{"compound": "LaAlN₂", "space_group": "P4/nmm, #129", "method": "HSE", "computed Eg (direct) [eV]": 1.43}
{"compound": "Ca₂Hf₃O₈", "space_group": "P1̄, #2", "method": "HSE", "E_f [eV atom⁻¹]": -3.44}
{"compound": "K₃Y₃AgMg₄GaSe₃S₉", "space_group": "P1, #1", "method": "r²SCAN", "average volume per atom [Å³ per atom]": 25.1}
{"compound": "SrMg₂As₂", "space_group": "P3̄m1, #164", "method": "the study of doping limits (r2SCAN+rVV10, against HSE06's band edges)", "p-type pinning energy relative to the VBM [eV]": -0.24, "n-type Fermi-level pinning position below the conduction band edge [eV]": -0.39, "larger of the doping-limit offsets EC − E_lim(n) and E_lim(p) − EV [eV]": -0.24}
{"compound": "VPt₂N", "space_group": "R3m, #160", "method": "r²SCAN", "incompressibility [GPa]": 241}
{"compound": "VIr₂N", "space_group": "R3m, #160", "method": "r²SCAN", "average volume per atom [Å³ per atom]": 11.5}
{"compound": "BaAg2TiTe4", "space_group": "I-42m", "method": "HSE", "computed energy gap [eV]": 0.46}
{"compound": "Ca₇Ta₁₆TeO₄₈", "space_group": "Cm, #8", "system": "(201̄) slab", "method": "r²SCAN", "remark": "may be polar", "surface energy σ [J m-2]": 1.02}
{"compound": "PbIn₁₆Se₇S₁₆", "space_group": "C2, #5", "system": "(110) slab", "method": "r²SCAN", "remark": "may be polar", "surface energy σ [J m-2]": 0.41}
{"compound": "RbKCuVSe4", "space_group": "F222", "method": "r²SCAN", "incompressibility [GPa]": 20}
{"compound": "MgInO(BO₃)", "space_group": "Pnma, #62", "method": "r2SCAN+rVV10", "theoretical density [g/cm^3]": 4.81, "formation energy with respect to competing phases [meV/atom]": 8, "cohesive energy Ec [eV atom⁻¹]": 5.68}
{"compound": "Y₄Te₄I", "space_group": "I4/m, #87", "method": "r²SCAN", "G [GPa]": 27, "elastic modulus [GPa]": 68}
{"compound": "RbAlTh₂Ti₂O₁₀", "space_group": "P2₁/c, #14", "method": "GGA-PBEsol", "G [GPa]": 43, "elastic modulus [GPa]": 111}
{"compound": "Ca₂AsN₃", "space_group": "Cmc2₁, #36", "method": "r²SCAN", "incompressibility [GPa]": 111}
{"compound": "Tl₄SrTe₃", "space_group": "I4/mcm, #140", "method": "r2SCAN+rVV10", "theoretical density [g/cm^3]": 8.08, "formation energy with respect to competing phases [meV/atom]": 4, "cohesive energy Ec [eV atom⁻¹]": 3.12}
{"compound": "SnSb₂", "space_group": "R3̄m, #166", "method": "rev-vdW-DF2", "magnetic moment [μ_B/atom]": 0.00}
{"compound": "ZnHfN₂", "space_group": "P3m1, #156", "method": "HSE", "computed energy gap [eV]": 3.36}
{"compound": "BaCaScGaSnO3", "space_group": "P4/nmm", "system": "(103) surface", "method": "r²SCAN", "surface energy σ [J m-2]": 0.78}
{"compound": "Hf₃GaC₂", "space_group": "P3̄m1, #164", "method": "r²SCAN", "E_f [eV atom⁻¹]": -0.94}
{"compound": "Ge₇SiO₁₆", "space_group": "Fmmm, #69", "method": "r²SCAN", "G [GPa]": 156, "elastic modulus [GPa]": 390}
{"compound": "TiWRe₂", "space_group": "Fm3̄m, #225", "system": "(221) slab", "method": "GGA-PBEsol", "surface energy σ [J m-2]": 3.72}
{"compound": "KCuTe", "space_group": "P63/mmc", "method": "DD-r2SCANH with spin-orbit coupling", "computed energy gap [eV]": 1.83}
{"compound": "orthorhombic NiGe", "space_group": "Pnma", "system": "(011) surface, slab: large", "method": "r²SCAN", "r2SCAN-calculated adsorption energy E_ads for H₂O [eV]": -0.29, "r2SCAN-calculated adsorption energy E_ads for NH₃ [eV]": -0.62, "adsorption energy of H₂O relative to that of NH₃ at the r²SCAN level [eV]": 0.33}
{"compound": "Hf₂InN", "space_group": "P6₃/mmc, #194", "method": "r²SCAN", "incompressibility [GPa]": 156}
{"compound": "olivine-type Ca₂GeS₄", "system": "(210) slab", "method": "r²SCAN", "surface energy σ [J m-2]": 0.65}
{"compound": "tin diselenide (SnSe₂)", "space_group": "I4̄2d, #122", "method": "HSE", "computed energy gap [eV]": 2.02, "experiment": "SnSe2 (CdI2 type, P-3m1): band gap = 0.97 eV (single crystal, 300 K, indirect, forbidden transitions, optical absorption edge)"}
{"compound": "CuNi₃Te₄", "space_group": "C2/m, #12", "method": "r2SCAN+rVV10", "E_f [eV atom⁻¹]": -0.13}
{"compound": "PdBi", "space_group": "P6₃/mmc, #194", "system": "(101̄1) slab", "method": "r2SCAN+rVV10", "surface energy σ [J m-2]": 1.00}
{"compound": "BaCaO₂", "space_group": "Pnma, #62", "method": "r2SCAN+rVV10", "magnetic moment [μ_B/atom]": 0.00}
{"compound": "PdP4F12", "space_group": "I-43m", "system": "(110) surface", "method": "r2SCAN+rVV10", "VBM depth below vacuum [eV]": 6.94}
{"compound": "MgRhSi", "space_group": "Pnma, #62", "method": "r²SCAN", "average volume per atom [Å³ per atom]": 15.3}
{"compound": "AgMgGe₂₂O₄₆", "space_group": "P1̄, #2", "method": "HSE", "computed energy gap [eV]": 2.19}